First-principles data

Crystal & Symmetry & Functional & Result & observed \\
\hline
NaHf5Al4C8 & R-3m & r²SCAN & crystallographic density Dx 8.34 g cm⁻³; decomposition energy ΔEd (compound minus competing phases) 41 meV atom⁻¹; atomization energy per atom 6.67 eV atom⁻¹; total density of states (TDOS) at EF 0.06 per eV per atom & - \\
Cs2CoUO6 & Immm & r2SCAN+U & crystallographic density Dx 5.29 g cm⁻³; decomposition energy ΔEd (compound minus competing phases) 51 meV atom⁻¹ & - \\
Be3PoTe2 & Imm2 & r2SCAN+rVV10 & crystallographic density Dx 5.83 g cm⁻³; decomposition energy ΔEd (compound minus competing phases) 2 meV atom⁻¹; atomization energy per atom 3.52 eV atom⁻¹ & - \\
Dy6ErS8 & Fm-3m & r²SCAN & crystallographic density Dx 7.01 g cm⁻³; decomposition energy ΔEd (compound minus competing phases) -4 meV atom⁻¹; total density of states (TDOS) at EF 0.30 per eV per atom & - \\
Cs5SiBiAs2 & Pnma & r²SCAN & crystallographic density Dx 4.43 g cm⁻³; decomposition energy ΔEd (compound minus competing phases) 15 meV atom⁻¹; atomization energy per atom 2.33 eV atom⁻¹ & - \\
norbergite-type Al3BO6 & - & r²SCAN & crystallographic density Dx 3.78 g cm⁻³; decomposition energy ΔEd (compound minus competing phases) 18 meV atom⁻¹; atomization energy per atom 6.52 eV atom⁻¹ & - \\
Nb5Ga2Si & I4/mcm & PBEsol & crystallographic density Dx 8.05 g cm⁻³; decomposition energy ΔEd (compound minus competing phases) 32 meV atom⁻¹; total density of states (TDOS) at EF 0.48 per eV per atom & - \\
In2AlAsSe3 & P2221 & r2SCAN+rVV10 & crystallographic density Dx 4.93 g cm⁻³; decomposition energy ΔEd (compound minus competing phases) 22 meV atom⁻¹; atomization energy per atom 3.57 eV atom⁻¹ & - \\
KGaAl2SnP4 & P63mc & r2SCAN+rVV10 & crystallographic density Dx 3.27 g cm⁻³; decomposition energy ΔEd (compound minus competing phases) 19 meV atom⁻¹; atomization energy per atom 3.81 eV atom⁻¹ & - \\
PdH & Pbam & r²SCAN & crystallographic density Dx 9.99 g cm⁻³; atomization energy per atom 3.27 eV atom⁻¹; total density of states (TDOS) at EF 0.215 per eV per atom & PdH (Fm-3m): cohesive energy 3.29 eV per atom \\
ordered BaHf0.25Ti0.75O3 & R3m & r²SCAN & crystallographic density Dx 6.58 g cm⁻³; decomposition energy ΔEd (compound minus competing phases) 2 meV atom⁻¹; atomization energy per atom 6.60 eV atom⁻¹ & - \\
Lu2Cu3FeO6 & C2/m & r2SCAN+U & crystallographic density Dx 7.12 g cm⁻³; decomposition energy ΔEd (compound minus competing phases) 48 meV atom⁻¹ & - \\
Ni2BeZn & P4/mmm & r²SCAN & crystallographic density Dx 7.86 g cm⁻³; decomposition energy ΔEd (compound minus competing phases) 10 meV atom⁻¹; atomization energy per atom 3.98 eV atom⁻¹; total density of states (TDOS) at EF 0.26 per eV per atom & - \\
Nb2V2C3 & C2/m & r²SCAN & crystallographic density Dx 6.73 g cm⁻³; decomposition energy ΔEd (compound minus competing phases) 6 meV atom⁻¹; atomization energy per atom 7.09 eV atom⁻¹; total density of states (TDOS) at EF 0.50 per eV per atom & - \\
GeSiTe3 & P-31m & r2SCAN+D4 & crystallographic density Dx 5.49 g cm⁻³; decomposition energy ΔEd (compound minus competing phases) 15 meV atom⁻¹; total density of states (TDOS) at EF 0.47 per eV per atom & - \\
ScPt2Sn & Fm-3m & r²SCAN & crystallographic density Dx 12.97 g cm⁻³; atomization energy per atom 5.57 eV atom⁻¹; total density of states (TDOS) at EF 0.466 per eV per atom & - \\